First-principles data

HSE12 run on B4C4CaSr (P4/mcc, #124) (remark: doubtful: it includes the strain energy of another functional's geometry) finished: energy relative to the I422 order = -0.943 meV/atom
r²SCAN run on KP6Rb (P4/mcc, #124) finished: energy relative to the I422 order = -1.895 meV/atom
GGA-PBEsol run on TlInAl2Po4 (P4/nbm) finished: energy relative to the I422 order = 0.481 meV/atom